DFT results

PBEsol run on GaAs (F-43m), ordered alloy with Te substituting for 1 of 8 As atoms, F-43m Ga8As7Te simulation cell, zero net charge finished: mean lattice constant a (of the host's cell) = 5.756 Å
PBEsol run on W substituting for Ti at the coincidence interface of C54 TiSi2(001) with Si-terminated 3C-SiC(111), one solute atom per 0.59 nm², matched at 3:7 surface cells, rotated by 10.7°, SiC strained by 1.6% and 1%, with a the shortest axis and c the longest (remark: the same calculation in r2SCAN missed its lab check; an idealized interface, with no sites tried inside the SiC) finished: Rice-Wang change in the work of separation per solute atom (negative if embrittling) (solute on the TiSi2 fracture surface) = 0.09 eV